DFT results

## (101) rutile O2W surface [P42/mnm], 4.7 Å thick film
HSE results
remark: doubtful
CBM depth below vacuum: 3.58 eV

## ZrTi2SnSe8, neutral Se vacancy (next to 1 Sn and 2 Ti) in a sheet, 24-atom cell
GGA-PBEsol results
remark: doubtful
CBM depth below vacuum: 5.22 eV

## CdZnO2 [Pna21], (100) surface, 11.8 Å film
HSE results
CBM depth below vacuum: 4.51 eV

## (100) Mg2N2Zn surface [C2/m], 18.5 Å thick film
r²SCAN+D3(BJ)-ATM results
CBM depth below vacuum: 3.43 eV